compound & case & method & ¹⁴N nuclear quadrupole coupling constant [MHz] & Voronoi spin population of the atom [electrons] \\
\hline
aluminum nitride (AlN) & Y dopant on an Al site next to a native N interstitial, charge +1, spin 1, about C1 symmetry, nucleus: N with 1 N at 1.25 Å, 2 Al at 1.81 to 2.30 Å and 1 Y at 2.31 Å, part of the defect and with the most spin & r²SCAN on HSE06 geometries & -0.73 & 0.918 \\